{"compound": "H-terminated Si(111) (one H per surface Si atom)", "system": "etch step (*Si)Si(OH)3 + H2O(g) + NH3(g) → *SiH + NH3(g) + Si(OH)4(g) (H2O breaking the last Si-Si back bond, with NH3 as the proton's relay; once the site has reacted with 2 H2O), 1.15 nm² cell", "method": "r2SCAN+rVV10", "remark": "this method missed its lab check on barriers; a higher saddle may lie on the way; may include the relief of strain in an etched pit", "reverse barrier (from the adsorbed products) [eV]": 1.77}
{"compound": "hydroxylated tetragonal SrTiO3(001), SrO-ended, with 3.3 OH that bridge two Sr and 3.3 lattice OH per nm²", "system": "etch step *Sr + *OH + HF(g) + H2O(g) → *Sr-F + H2O(g) + H2O(g) (HF turning OH into H2O, with H2O as the proton's relay, with its F going to Sr), 1.21 nm² cell", "method": "ωB97M-V//r2SCAN+rVV10", "remark": "not checked against measurements; a higher saddle may lie on the way; the saddle covers only a later part of the step; the saddle covers only part of the step; the saddle may be that of another motion; the surface is metastable, as it has a lower form", "reverse barrier (from the adsorbed products) [eV]": 0.06}
{"compound": "amorphous SiO2 with 1.4 free OH per nm²", "system": "ligand transfer O* + Hhfac → O-H* + hfac*, which hands hfac to a top Si atom (originally bonded to 4 O), 1.45 nm² cell", "method": "rev-vdW-DF2//r2SCAN+rVV10", "remark": "not checked against measurements; a higher saddle may lie on the way; one patch of a glass that a learned potential made; other bonds change too; the barrier may be largely the molecule's release from another site; the site is in a strained three-membered ring; the surface is metastable, as it has a lower form", "reverse barrier [eV]": 1.24}
{"compound": "otherwise H-covered Si(001)-2×1", "system": "reaction GeH3* + H* → GeH2* + H2(g) (elimination from an adsorbed fragment; the group's H leaves with the other site's H) at the two atoms of one dimer (Ge-GeH3 and Ge-H), 2.36 nm² cell", "method": "HSE06-D3(BJ)//r2SCAN+rVV10 with a ωB97M-V cluster correction", "remark": "not checked against measurements; may be too high, as the path was followed without spin; the path's product lies well above the lowest", "reverse barrier (from the adsorbed products) [eV]": 0.20, "overall barrier (largest rise from any state to a later one, desorption included) [eV]": 2.41}
{"compound": "H-covered Ge(111)", "system": "reaction SnH4(g) + H* → SnH3* + H2(g) (exchange with a surface group; the two bonds swap partners) at a surface Ge atom, 1.25 nm² cell", "method": "r2SCAN+rVV10", "remark": "not checked against measurements; other bonds change too; the product isn't quite the equation's", "reverse barrier (from the adsorbed products) [eV]": 1.16}
{"compound": "unsaturated bond on a Si atom bonded to three C atoms, close to the interface of Al2O3 on 4H-SiC(0001)", "system": "0.8 Å into the 4H-SiC from interface 1, the Si face, (0001), of 4H-SiC against Al2O3, total charge +1, reaction: Si-H → bare Si + H in a nearby bond", "method": "hybrid DFT (HSE06)", "remark": "one path at one site in one model; the end is hardly a minimum; this method missed its lab check", "reverse barrier [eV]": 0.01}
{"compound": "GaN(0001) with adsorbed H", "system": "reaction GaCH3(g) + H* → GaH(CH3)* (insertion in a surface bond) at a surface Ga atom, H on three top atoms in four, 1.05 nm² cell", "method": "r2SCAN+rVV10", "remark": "not checked against measurements; other bonds change too", "reverse barrier [eV]": 1.32}
{"compound": "H-covered diamond(111)", "system": "reaction H* + H* → H2(g) (recombinative desorption) at two neighbouring top atoms (C-H and C-H), 0.88 nm² cell", "method": "HSE06-D3(BJ)//r2SCAN+rVV10", "remark": "r2SCAN+rVV10 missed its lab check on barriers; a spin crossing wasn't calculated; a structure isn't fully relaxed", "reverse barrier (from the adsorbed products) [eV]": 0.18}
{"compound": "a regular O atom near the interface of amorphous Al2O3 on amorphous InGa3Zn2O8", "system": "1.2 Å into the amorphous Al2O3 from interface 1, total charge +1, reaction: O-H → H on another O, sought towards the channel's middle", "method": "hybrid DFT (HSE06)", "remark": "one path at one site in one model; the products have a lower arrangement; not checked against measurements", "reverse barrier [eV]": 0.95}
{"compound": "V_O near the a-Al2O3/a-InGaZn4O7 interface", "system": "2.6 Å into the amorphous InGaZn4O7 from interface 2, total charge +2, reaction: H in the O vacancy + H on a nearby anion → the vacancy + H2", "method": "hybrid DFT (HSE06)", "remark": "one path at one site in one model; not checked against measurements", "reverse barrier [eV]": 0.44}
{"compound": "hydroxylated monoclinic HfO2(-111), with 2.3 terminal OH and 2.3 bridging OH per nm²", "system": "etch step *Hf + *OH + HF(g) → *Hf-F + H2O(g) (HF turning OH into H2O), 1.31 nm² cell", "method": "RPBE//r2SCAN+rVV10", "remark": "not checked against measurements; a barrierless path may exist; a higher saddle may lie on the way; a lower path may exist; the saddle covers only a later part of the step; the saddle covers only part of the step", "reverse barrier (from the adsorbed products) [eV]": -0.01}
{"compound": "ordinary Al–O bond in the vicinity of the interface of amorphous Al2O3 on amorphous In3GaZn2O8", "system": "2.8 Å into the amorphous Al2O3 from interface 2, total charge 0, reaction: Al-O + H2 → Al-H + H-O", "method": "HISS", "remark": "one path at one site in one model; the products have a lower arrangement; not checked against measurements", "reverse barrier [eV]": 0.14, "reaction energy (final less initial state) [eV]": 0.44}
{"compound": "a Ge dangling bond (backed by three Si) near the interface of SiO2 on relaxed Si0.75Ge0.25(001)", "system": "0.5 Å into the Si0.75Ge0.25 from interface 2, total charge 0, reaction: Ge• + H2 → Ge-H + H", "method": "r2SCAN+rVV10", "remark": "one path at one site in one model; the released atom ends up bonded, not free; the same calculation in HSE06 missed its lab check", "reverse barrier [eV]": 0.87}
{"compound": "As DB [one Al, one Ga, one In back-bonded] near the Al2O3/As-terminated In0.5Ga0.5As(001) interface", "system": "1.1 Å into the In0.5Ga0.5As from interface 1, the upper As-terminated (001) face of In0.5Ga0.5As against Al2O3, total charge -1, reaction: As-H + H in a bond of the channel → bare As + H2", "method": "HISS", "remark": "one path at one site in one model; the bonds that change differ from those named; the H2 is bound to the site; the end is hardly a minimum; not checked against measurements", "reverse barrier [eV]": 0.03, "reaction energy (final less initial state) [eV]": 1.17}
{"compound": "V_O near the a-HfO2/a-In3GaZn2O8 interface", "system": "1.4 Å into the amorphous HfO2 from interface 2, total charge 0, reaction: the O vacancy + H2 → 2 H on its cations", "method": "r2SCAN+rVV10", "remark": "one path at one site in one model; the H2 is bound to the site; not checked against measurements", "reverse barrier [eV]": 1.25}
{"compound": "Si DB with Si_2O backbonding near the interface of HfO2/SiO2/Si(001)", "system": "0.6 Å into the Si from interface 1, the upper (001) face of Si against SiO2, total charge 0, reaction: Si• + HF → Si-F + H", "method": "LC-ωPBE", "remark": "one path at one site in one model; the released atom ends up bonded, not free; not checked against measurements", "reverse barrier [eV]": 1.96}